Calculated properties

Σ9(221)[11̄0] STGB in CsCl-type NiAl with S substituted for Ni, GB solute coverage = 1.35 atoms nm⁻² by r2SCAN (remark: a lower structure may exist) => shortest S-Ni distance 2.26 Å, shortest S-Al distance 2.39 Å, expansion normal to the boundary, relative to the clean one 0.05 Å